| compound | space group | system | method | remark | result |
|---|---|---|---|---|---|
| Cu10Fe2Sc11ZrO25N | Pm | - | r2SCAN+U | - | stabilization energy of the lowest collinear or noncollinear state relative to the ferromagnet 340 meV per magnetic atom |
| Nb2InSn | Cm | - | r2SCAN | - | V/N 21.5 Å^3/atom |
| Ti2Mn3Co | R-3m | - | r2SCAN | - | magnetization M 1.22 μ_B/atom |
| InO6SbZr | Pnc2 | - | r2SCAN+rVV10 | - | calculated energy gap 3.37 eV |
| Bi2FeO6Pd | P-1 | - | r2SCAN+U+rVV10 | - | E_f -1.23 eV per atom |
| Ba4Ir2LaLiO12 | R-3m | - | r2SCAN | - | E_f -2.33 eV per atom |
| BeF6Mn2 | C2/c | - | r2SCAN+U | - | mass per unit volume 3.77 g/cc; energy relative to the most stable decomposition products 45 meV atom⁻¹ |
| BeO20Ti11 | P-1 | - | r2SCAN+U | - | bulk modulus B 170 GPa |
| B4MnW2 | Immm | - | r2SCAN | - | E_f -0.30 eV per atom |
| RbNiO2 | Cmce | - | r2SCAN | - | magnetization M 0.00 μ_B/atom |
| Ga2MnSi3 | Cm | - | r2SCAN | - | mass per unit volume 5.00 g/cc; energy relative to the most stable decomposition products 99 meV atom⁻¹; atomization energy per atom 3.84 eV per atom; DOS at the Fermi level 0.31 per eV per atom |
| Cr2GaSn2V3 | I4/m | - | r2SCAN | - | E_f -0.05 eV per atom |
| (100) BiNb6Sb surface | Pm-3 | - | r2SCAN | - | γ_surf 2.02 J m-2 |
| SrLa2ZnO5 | P4/mmm | - | r2SCAN | - | E_f -2.78 eV per atom |
| Nb2O5Ru | P-1 | - | r2SCAN | - | V/N 12.4 Å^3/atom |
| AlMo2N5 | P3m1 | - | r2SCAN | - | mass per unit volume 6.20 g/cc; energy relative to the most stable decomposition products 66 meV atom⁻¹; atomization energy per atom 5.52 eV per atom; DOS at the Fermi level 0.03 per eV per atom |
| MgBe4CN2 | R-3m | - | HSE06 | - | calculated minimum direct band gap 5.30 eV |
| La2O5Sb | P21 | - | r2SCAN+rVV10 | - | mass per unit volume 6.41 g/cc; energy relative to the most stable decomposition products 118 meV atom⁻¹; atomization energy per atom 6.13 eV per atom |
| MnNiSc6 | Imm2 | - | r2SCAN | - | mass per unit volume 3.83 g/cc; energy relative to the most stable decomposition products 28 meV atom⁻¹; DOS at the Fermi level 0.84 per eV per atom |
| NSc3Zr | P-3m1 | - | r2SCAN | the magnetic order is undecided | maximum local magnetic moment 0.42 μB; magnetic polarization J 0.00 T; Fermi-level spin polarization magnitude 0.00 %; min(E_non-FM) − EFM -1 meV per magnetic atom |
| Mg2O9OsTl3 | P-3c1 | - | HSE06 | - | calculated energy gap 1.12 eV |
| Mg3NTe2 | P4/nmm | - | r2SCAN+rVV10 | - | V/N 21.6 Å^3/atom |
| L12 Ni3Pd | Pm-3m | double counting: fixed, kelvin: 600 | PBEsol+DMFT at 600 K with a fixed double counting, paramagnetic | - | gap in the paramagnetic DMFT spectral function 0.0 eV; effective mass enhancement from dynamical mean-field theory 2.10; Sommerfeld parameter γ per f.u. in dynamical mean-field theory (DMFT) 77.3 mJ/(mol K²); maximum single-axis long-lived local moment of the paramagnetic phase from DMFT 0.40 μB; largest instantaneous local magnetic moment along one axis from DMFT 1.05 μB |
| half-Heusler MgNiBi | F-43m | - | r2SCAN | - | E_f -0.21 eV per atom |
| GeO4Sn2 | P21 | - | r2SCAN+rVV10 | - | E_f -1.61 eV per atom |
| LiB3O5 (lithium triborate) | P21 | - | r2SCAN | - | bulk modulus B 166 GPa |
| Ba2F18O3TaV3 | R32 | nonmagnetic calculation | HSE06 | - | E_f -3.21 eV per atom |
| (331) PtScZn2 surface | Fm-3m | - | r2SCAN | - | WF 3.73 eV |
| F5Mn2 | Cmmm | - | r2SCAN+U | - | bulk modulus B 86 GPa |
| AlNO4 | Cmme | - | r2SCAN+rVV10 | - | calculated minimum direct band gap 3.91 eV |
| (0001) Fe6MoTi2 surface | P3m1 | - | r2SCAN | - | γ_surf 2.59 J m-2 |
| Na3Sc2TiSe6 | P-3m1 | - | r2SCAN | - | modulus of elasticity in shear 32 GPa; Young's modulus E 78 GPa |